LAK on r²SCAN geometries predicts that an In atom (bonded to 5 O and 1 H; to 6 O without the defect; 2.07 Å from the defect) at an O vacancy holding two H (charge +2; as one H on metal and a hydroxyl; the missing O was bonded to 2 In and 2 Zn; nearest metals Zn at 1.9 Å, In at 2.2 Å, In at 2.2 Å, Zn at 2.6 Å and Zn at 3.5 Å) in a-In–Ga–Zn–O with cation ratio In:Ga:Zn = 2:1:1 (remark: such values missed their lab check, which had only other elements; a learned potential made the glass) has an indium-115 quadrupolar coupling C_Q of -245 MHz.